Simulation summary

| formula | symmetry | method | bulk modulus B [GPa] |
|---|---|---|---|
| Hf3Ru2Au | P4/mmm | DFT-HSE06 | 184 |